crystal, symmetry, system, method, remark, result
cubic As₄Hf₃Mg, "Pm-3m, No. 221", -, HISS, -, minimum optical phonon frequency ω_min at the Γ point (imaginary modes negative) 50.16 cm⁻¹
tetragonal AlKSe₂, "I4/mcm, No. 140", -, r2SCAN meta-GGA, -, minimum optical phonon frequency ω_min at the Γ point (imaginary modes negative) 79.54 cm⁻¹; average lattice thermal conductivity at 300 K 2.975 W/(m·K); κL perpendicular to c at 300 K 1.223 W/(m·K); lattice thermal conductivity in the c direction at 300 K 6.478 W/(m·K); direction-averaged lattice contribution to the thermal conductivity at 300 K with every element isotopically pure 3.029 W/(m·K)
D022 vanadium trialuminide, -, under biaxial strain of +1% in the (110) plane, MACE-MPA-0 (machine-learned potential), -, V/N 14 Å³ per atom
tetragonal BaFNaS, "P4/nmm, No. 129", -, r²SCAN+D4, -, minimum optical phonon frequency ω_min at the Γ point (imaginary modes negative) 74.04 cm⁻¹; mean high-frequency relative permittivity 3.454; long-wavelength refractive index n∞ averaged over polarisation directions 1.859; birefringence (ne − no) -0.065
rhombohedral F₆PbZn, "R-3, No. 148", "under uniaxial strain of +3% in the [1-100] direction, other dimensions fixed", DFT (PBEsol), without LO-TO splitting, maximum zone-center phonon frequency (no LO-TO splitting) 521 cm⁻¹
trigonal AcHgIO₆, "P312, No. 149", -, DFT (PBEsol), -, E_f -1.3 eV/atom
cubic PdZn₇, "Fm-3m, No. 225", -, PET-OMAD-S (machine-learned potential), -, Hill shear modulus 21.24 GPa; E_VRH 59.67 GPa; elastic tensor component C11 117.6 GPa; elastic tensor component C12 97.62 GPa; elastic tensor component C44 35.05 GPa; Poisson's ratio (Voigt–Reuss–Hill average) 0.405
Sc6AlN7, Immm, "+1.6% biaxial strain in the (001) plane, other dimensions held", PET-OMAD-S (machine-learned potential), -, E_strain 8.339 meV atom⁻¹; average in-plane stress (σxx + σyy)/2 (tensile > 0) 7.502 GPa
orthorhombic Bi₄O₄Te₃, "Amm2, No. 38", fixed Bi₄Se₃O₄ cell, optB86b-vdW, -, computed E_gap 0.0 eV
rhombohedral HfInSSe, "R3m, No. 160", -, r2SCAN meta-GGA, -, density of states within about 0.2 eV of the Fermi energy 0.408 states/eV per atom; average Fermi velocity 5.402 10⁵ m/s; polarization-averaged intraband plasma energy 3.726 eV; unscreened plasma energy in the basal plane 4.436 eV; ωp ∥ c 1.516 eV; direction-averaged ρλ 21.23 10⁻¹⁶ Ω m²
GaAl5N5Sb, P3m1, -, PET-OMat-S (machine-learned potential), doubtful: the cell is unstable against strain in DFT, elastic tensor component C11 252.3 GPa; elastic tensor component C12 98.84 GPa; elastic tensor component C13 0.76 GPa; elastic tensor component C33 2.95 GPa; elastic tensor component C44 0.18 GPa
orthorhombic CdCu₂S₂Se₂Sn, "Fmm2, No. 42", -, BLYP, -, aggregate shear-wave velocity VS 2.070 km s⁻¹; Debye temperature ΘD from the average sound velocity 234.0 K
MoAl3, P63/mmc, on the lattice of TiAl3, vdW-DF3-opt2, -, density of states within about 0.2 eV of the Fermi energy 0.806 states/eV per atom
rhombohedral C₂Ti₃, "R-3m, No. 166", -, TM, -, density of states within about 0.2 eV of the Fermi energy 0.520 states/eV per atom
monoclinic NbRu₂Ti, "C2/m, No. 12", -, BLYP, -, density of states within about 0.4 eV of the Fermi energy 1.201 states/eV per atom
orthorhombic InMgRu, "Pmmm, No. 47", -, HSE06 hybrid DFT, -, density of states within about 0.2 eV of the Fermi energy 0.407 states/eV per atom; average Fermi velocity 6.714 10⁵ m/s; Hill shear modulus 50.29 GPa; E_VRH 128.4 GPa; Poisson's ratio (Voigt–Reuss–Hill average) 0.277; polycrystalline longitudinal sound velocity 4.971 km s⁻¹
tetragonal Cu₂In₂Sr, "I4/mmm, No. 139", fixed SrIr₂In₂ cell, r2SCAN meta-GGA, -, density of states within about 0.2 eV of the Fermi energy 0.470 states/eV per atom; polarization-averaged intraband plasma energy 5.997 eV; unscreened plasma energy in the basal plane 6.393 eV; ωp ∥ c 5.114 eV; direction-averaged ρλ 11.64 10⁻¹⁶ Ω m²; basal-plane resistivity scaling figure of merit (ρ0λ) 10.20 10⁻¹⁶ Ω m²
PtGeSi, P4/nmm, -, optB86b-vdW, -, V/N 17 Å³ per atom
MgZn4Te5, R-3m, -, r2SCAN meta-GGA, -, E_f -0.4 eV/atom
trigonal C₆Ta₄TiV, "P-3m1, No. 164", -, PET-OMAD-S (machine-learned potential), -, Hill shear modulus 169.2 GPa; E_VRH 424.5 GPa; elastic tensor component C11 505.3 GPa; elastic tensor component C12 162.9 GPa; elastic tensor component C13 201.4 GPa; elastic tensor component C33 455.2 GPa
trigonal OSr₃Te₂, "P-3m1, No. 164", -, SevenNet-0 (machine-learned potential), -, E_f -1.9 eV/atom
rhombohedral MgSc₂Se₄, "R3m, No. 160", -, r2SCAN meta-GGA, -, E_f -1.7 eV/atom
trigonal CeCo₂MgP₂, "P-3m1, No. 164", -, HSE06 hybrid DFT, -, computed E_gap 0.0 eV
tetragonal platinum(II) sulfide, "P4₂/mmc, No. 131", uniaxial strain ε = -0.5% along [100], rev-vdW-DF2, -, minimum optical phonon frequency ω_min at the Γ point (imaginary modes negative) 103.7 cm⁻¹
rhombohedral AuH₂Li, "R-3m, No. 166", -, DFT (PBEsol), -, V/N 10 Å³ per atom
Ba2SrMg2P4, C2/m, -, DFT (PBEsol), -, Hill shear modulus 31.09 GPa; E_VRH 76.85 GPa; Poisson's ratio (Voigt–Reuss–Hill average) 0.236; polycrystalline longitudinal sound velocity 4.827 km s⁻¹; aggregate shear-wave velocity VS 2.838 km s⁻¹; Debye temperature ΘD from the average sound velocity 317.9 K
trigonal AgIr₂Ru, "P3m1, No. 156", -, MACE-MPA-0 (machine-learned potential), -, Hill shear modulus 95.99 GPa; E_VRH 253.7 GPa; elastic tensor component C11 455.8 GPa; elastic tensor component C12 192.7 GPa; elastic tensor component C13 132.5 GPa; elastic tensor component C33 341.2 GPa
rhombohedral B₂O₆PbSn, "R-3, No. 148", -, MACE-MPA-0 (machine-learned potential), -, E_f -2.1 eV/atom
trigonal Ga₂N₂Ti₃V, "P3m1, No. 156", -, r2SCAN meta-GGA, without LO-TO splitting, maximum zone-center phonon frequency (no LO-TO splitting) 610 cm⁻¹
Cu2SiCl6, R3, -, rVV10, -, elastic tensor component C33 36.85 GPa; elastic tensor component C44 4.10 GPa; Poisson's ratio (Voigt–Reuss–Hill average) 0.342
tetragonal Al₄As₂PSb, "I-4, No. 82", fixed Ga₄As₂PSb cell, HISS+SOC, -, computed min. direct gap 1.885 eV
rhombohedral Bi₃InSe₆, "R3m, No. 160", -, rVV10, -, minimum optical phonon frequency ω_min at the Γ point (imaginary modes negative) 19.23 cm⁻¹